DFT results

* V_O–2F complex near the interface of a-HfO₂ on a-In₂O₃, 0.6 Å into the amorphous In2O3 from interface 1: HISS (remark: one site in one model; a lower structure may be missing; not checked against measurements) binding energy against dissociation into 2 free F atoms (positive = bound), with charge +2 conserved 6.37 eV, E_bind(2 F) referenced to free atoms, positive for binding, at EF = EV of a-In₂O₃ 6.37 eV, −ΔE for the capture of 2 free F atoms, EF at midgap of a-In₂O₃ 6.65 eV
* V_O–2F complex near the interface of a-HfO₂ on a-InGa₃Zn₂O₈, 0.7 Å into the amorphous InGa3Zn2O8 from interface 1: HSE06 (remark: one site in one model; not checked against measurements) binding energy against dissociation into 2 free F atoms (positive = bound), with charge 0 conserved 8.96 eV
* V_O + 2 F near the amorphous SiO₂/amorphous InGaZnO₄ interface, model 2, 1.2 Å into the amorphous InGaZnO4 from interface 1: HSE06 (remark: one site in one model; not checked against measurements) binding energy against dissociation into 2 free F atoms (positive = bound), with charge 0 conserved 9.32 eV
* an O vacancy with added 2 F near the interface of amorphous Al2O3 on amorphous InGaZn4O7, 6.4 Å into the amorphous InGaZn4O7 from interface 1: HSE06 (remark: one site in one model; not checked against measurements) binding energy against dissociation into 2 free F atoms (positive = bound), with charge 0 conserved 9.02 eV, −ΔE for the capture of 2 free F atoms, EF at the CBM of a-InGaZn₄O₇ 9.02 eV
* O vacancy with added 2 F near the interface of Al2O3 on Al0.25Ga0.75N(0001), 1.1 Å into the amorphous Al2O3 from interface 2, the N face, (000-1), of Al0.25Ga0.75N against Al2O3: r2SCAN (remark: one site in one model; the defect moves or rebonds away from this site; not checked against measurements) binding energy against dissociation into 2 free F atoms (positive = bound), with charge 0 conserved 10.87 eV, binding energy (positive if bound) relative to 2 free F atoms (Fermi level at mid-gap of Al0.25Ga0.75N) 10.87 eV, binding energy (positive if bound) relative to 2 free F atoms (Fermi level at the CBM of Al0.25Ga0.75N) 10.87 eV
* V_O–2F complex near the interface of a-HfO₂ on a-In₃GaZn₂O₈, 0.1 Å into the amorphous HfO2 from interface 1: HISS (remark: one site in one model; not checked against measurements) binding energy against dissociation into 2 free F atoms (positive = bound), with charge 0 conserved 11.45 eV
* V_O–2F complex near the interface of a-HfO₂ on a-InGaZnO₄, 0.0 Å into the amorphous HfO2 from interface 1: r2SCAN (remark: one site in one model; includes a wider rearrangement of the stack; a lower structure may be missing; not checked against measurements) binding energy against dissociation into 2 free F atoms (positive = bound), with charge +2 conserved 6.61 eV, E_bind(2 F) referenced to free atoms, positive for binding, at EF = EV of a-InGaZnO₄ 6.61 eV, −ΔE for the capture of 2 free F atoms, EF at midgap of a-InGaZnO₄ 6.61 eV, −ΔE for the capture of 2 free F atoms, EF at the CBM of a-InGaZnO₄ 7.82 eV
* an O vacancy with added 2 F near the interface of amorphous HfO2 on amorphous SiO2, 1.2 Å into the amorphous HfO2 from interface 1: HISS (remark: one site in one model; a nearby site is lower; a lower state of another sort isn't counted; a lower structure may be missing; includes a wider rearrangement of the stack; not checked against measurements) E_bind(2 F) referenced to free atoms, positive for binding, at EF = EV of a-HfO₂ 3.46 eV, −ΔE for the capture of 2 free F atoms, EF at midgap of a-HfO₂ 9.81 eV